First-principles data

TiRuRhIn in No. 129 by r2SCAN -> net spin moment 0.0 μB per atom
Sc4Ge3 in No. 220 by r2SCAN -> net spin moment 0.0 μB per atom
LiLaSnGe in No. 63 by r2SCAN -> net spin moment 0.0 μB per atom
rock-salt silver bromide by r2SCAN -> net spin moment 0.0 μB per atom
η-Nb3Cr3C by r2SCAN -> net spin moment 0.0 μB per atom
Sr2IrN2 in No. 139 by r2SCAN -> net spin moment 0.0 μB per atom
1T-niobium disulfide by r2SCAN -> net spin moment 0.0 μB per atom
Pb(BF4)2 in No. 81 by r2SCAN+rVV10 -> net spin moment 0.0 μB per atom
SnSb2 in P-3m1 by r2SCAN -> net spin moment 0.0 μB per atom
SnH2·NH3·H2O in P21 by r2SCAN+rVV10 -> net spin moment 0.0 μB per atom
sodium thiocyanate in No. 160 by r2SCAN -> net spin moment 0.0 μB per atom
Pt2CuGa in No. 123 by PBEsol -> net spin moment 0.0 μB per atom